First-principles data

* FE Hf0.5Zr0.5O2(111) (Pca2_1) between (111)-oriented platinum plates with no voltage across them, 6 cation planes thick, ordered alloy, fcc Pt strained to fit the film, abrupt single-domain model, polarization counted from cubic fluorite, polarized from bottom to top, with one O vacancy just above cation plane 4 from the bottom (by its place in the cubic fluorite), on a site that is threefold in the bulk, one per 45 Å², neutral cell: PBEsol with a finer k-mesh on r²SCAN+rVV10 geometries (remark: not checked against measurements; an electrode reconstructed; includes a local reversal of the film's polarization; the defect may be spread over several sites; includes a change in the film far from the defect; includes a slide or shear of the stack; includes the electrode's rearranging) vacancy formation energy (relative to O2 at 0 K, uncorrected) 3.49 eV